{"formula": "SiOCH model surface of methylated a-SiO2 (2.8 Si-CH3/nm², 1.4 OH/nm²)", "case": "SnCl4 adsorbed, 1.45 nm² of surface per supercell", "xc": "r2SCAN+rVV10", "remark": "one patch of a glass that a learned potential made; the slab may have a lower form", "Δμz of the cell on adsorption, with z along the outward normal and positive meaning positive end outward [e Å]": -0.33, "zero-point vibrational energy correction to E_ads [eV]": 0.03, "entropy change upon adsorption within the harmonic approximation, T = 250 °C, p = 1 bar [J/(mol K)]": -170}